hybrid DFT (HSE06) gives a threefold-coordinated Si atom with one dangling bond and three Si neighbours, near the interface between HfSiO4 and Si(001) (0.6 Å into the Si from interface 1, the upper (001) face of Si against HfSiO4, total charge +1, reaction: Si-H → bare Si + H in a nearby bond) (remark: one path at one site in one model; this method missed its lab check) an E_‡ relative to the neutral passivated site and a separate hole at the Si VBM of 2.20 eV and an energy of the final state relative to the neutral passivated site alone and a hole at the valence-band edge of Si of 1.26 eV.